Computed values

Substitutional gold on the cadmium site in orthorhombic perovskite cadmium metastannate (on 1 of 8 sublattice sites) was studied in DFT-r2SCAN, where its lattice constant a equals 5.600 Å, its lattice constant b equals 7.879 Å, its lattice constant c equals 5.516 Å, its mean distance from the doped site to its 8 nearest neighbours equals 2.615 Å and its change in volume per atom equals 0.406 %.